Calculated properties

Crystal; Space group; System; Method; Result
Cd₅S₄Se; Cm, no. 8; -; PET-OMAD-S (machine-learned potential); lowest zone-centre optic mode frequency (negative when imaginary) 38.26 cm-1
In2GaAl3N6; Cm; -1.6% uniaxial strain along [010]; DFT-PBEsol; "strain energy 2.469 meV per atom; tension-positive uniaxial stress -3.989 GPa"
La₂SSe₂; P6̄m2, no. 187; -; PET-OMat-S+D3(BJ) (machine-learned potential); enthalpy of formation -1.8 eV per atom
C; -; freestanding sheet; SCAN; lowest zone-centre optic mode frequency (negative when imaginary) 856.5 cm-1
AlCo; R3̄m, no. 166; (0001)-plane biaxial strain: +0.5%; DFT-PBE; "Fermi velocity averaged over the Fermi surface 2.621 10⁵ m/s; spin polarisation in the vicinity of the Fermi level -43.74 %; max. atomic spin moment ms 1.417 Bohr magnetons; strain energy 0.514 meV per atom; average in-plane stress (tensile positive) 1.358 GPa"
Ti2Cr2AlN3; P63mc; -3% biaxial strain in the (0001) plane; DFT-PBE; "unit-cell edge length a 2.895 Å; lattice constant c 22.96 Å; ρ_calc 5.353 g/cm^3; average nearest-neighbor distance ⟨dNN⟩ 2.109 Å; smallest first-neighbour distance of aluminum 2.731 Å; maximum first-shell Al–neighbour separation r_max 2.895 Å"
Ti₃CN₂; C2/m, no. 12; C2/m-ordered; DFT-PBE; enthalpy of formation -1.5 eV per atom
berthierite (FeSb₂S₄); Pnma, no. 62; (001)-plane biaxial strain: -2.4%; DFT-r2SCAN; calculated lowest direct band-gap energy E_dir 0.851 eV